{"formula": "MgO", "sg": "Fm-3m", "case": "Na on Mg's site next to a vacancy of Mg, charge -1, spin 1, about C2v symmetry, nucleus: O with 5 Mg at 2.02 to 2.07 Å, 3.08 Å from the atom with the most spin, mean of 2 alike", "xc": "DFT-HSE06", "PAW-sphere p spin population of the atom [electrons]": 0.056}
{"formula": "amorphous Ga2O3", "case": "O atom (bonded to 3 Ga; 2.86 Å from the defect) (the higher in shift of 2 such) at interstitial H (charge +1; as a hydroxyl; nearest metals Ga at 2.3 Å, Ga at 2.4 Å, Ga at 2.4 Å, Ga at 2.5 Å and Ga at 2.9 Å)", "xc": "DFT-r2SCAN", "remark": "not checked against measurements; a learned potential made the glass; without the cell's charged background, about 0.2 eV higher per unit of positive charge; with the core hole its sign may differ", "O 1s binding energy shift in the initial-state approximation, relative to the O mean in the pristine film [eV]": 0.36, "initial-state O 1s core-level binding energy shift relative to the same atom in the defect-free structure [eV]": 0.63}
{"formula": "the reaction Ni(iPr-amd)2* → Ni(CH3CH(CH3)NC(CH3)NC(CH3)CH3)(iPr-amd)* + H* on Al/Ni-terminated NiAl(110) precovered with 12.2 Al per nm²", "case": "1.64 nm² cell, iPr-amd: N,N'-diisopropylacetamidinate", "xc": "harmonic transition-state theory on RPBE//rev-vdW-DF2", "remark": "the surface itself rearranges; may be too fast, as any rise to the separated fragments isn't counted", "log10 kf(200 °C) in s⁻¹": 4.6, "log10 kf(300 °C) in s⁻¹": 6.2, "log10 kf(400 °C) in s⁻¹": 7.2, "log10 γ at 300 °C, γ = reaction probability per gas-surface collision": -10.6}
{"formula": "surface reaction OCFO_ads → CO2_ads + F_ads on single-crystal Ir(100)", "xc": "harmonic transition-state theory on r2SCAN+rVV10//rev-vdW-DF2", "remark": "the same calculation in rev-vdW-DF2 missed its lab check on barriers; the saddle is mainly another motion than the bond's breaking", "log10 kf(200 °C) in s⁻¹": 2.3, "log10 kf(300 °C) in s⁻¹": 4.2, "log10 kf(400 °C) in s⁻¹": 5.6, "log10 of the backward rate constant in site⁻¹ s⁻¹ at 300 °C and unit coverages": 4.2}
{"formula": "the reaction Rh(CH2CHCHCH2)* → Rh* + CH2CHCHCH2* on Rh(100)", "xc": "harmonic transition-state theory on RPBE//rev-vdW-DF2", "log10 kf(200 °C) in s⁻¹": 7.7, "log10 kf(300 °C) in s⁻¹": 8.6, "log10 kf(400 °C) in s⁻¹": 9.2, "log10 of the backward rate constant in site⁻¹ s⁻¹ at 300 °C and unit coverages": 8.3}
{"formula": "baddeleyite (ZrO2)", "case": "strontium-vacancy pair (Sr_Zr–v_O), net charge 0, at the O lattice position having 3 Zr atoms 2.05 to 2.16 Å away", "xc": "DFT-r2SCAN", "remark": "such values missed their lab check", "initial-state O 1s BE shift vs. pristine bulk (one atom, 2.4 Å from defect center) [eV]": -0.24, "initial-state O 1s BE shift vs. pristine bulk (one atom, 2.5 Å from defect center) [eV]": -0.65, "O 1s binding energy shift from the defect-free crystal in the initial-state approximation, for one atom 2.6 Å from the defect centre (lower value of 2 site types at this distance) [eV]": -0.41, "initial-state O 1s core-level binding energy shift relative to the pristine crystal for an atom 2.6 Å from the defect center (higher value of 2 inequivalent site types at that distance) [eV]": 0.36, "initial-state O 1s BE shift vs. pristine bulk (one atom, 2.7 Å from defect center) [eV]": -0.32, "O 1s EB(defective) − EB(pristine), initial state only, single atom, 3rd highest value of 3 kinds of site at 3.0 Å from the defect centre [eV]": 0.07}
{"formula": "CdS", "sg": "#186", "case": "wurtzite phase, under pure shear stress on the (0001) plane in the [1-100] direction", "xc": "DFT-r2SCAN", "relative volume change at 21% shear strain [%]": -2.3, "relative volume change at 24.5% shear strain [%]": -3.3, "relative volume change at 28% shear strain [%]": -4.4, "relative volume change at 31.5% shear strain [%]": -5.7, "relative volume change at 35% shear strain [%]": -6.9}
{"formula": "the aqueous cleavage of the Hf-O bond of Hf(OSiH3)2(OH)-OSiH3 (a cluster model of a silicate of Hf) by HF with H3O⁺", "case": "3 further explicit waters, etchant at 1 mol/L, its parts already together, a second alternative to the lowest path found, a path on which the metal first binds the new group", "xc": "r2SCAN-D4/SMD//B3LYP-D4", "remark": "this method missed its lab check; the metal has fewer neighbors than in many solids, so may react far more easily than its film; the metal may hold too few waters; ωB97M-V's barriers on metals are below measured ones; forms with a further bridge, which can be much lower, were left out", "ΔG‡(25 °C, largest rise from reactants or any earlier minimum) [kJ/mol]": 37.0}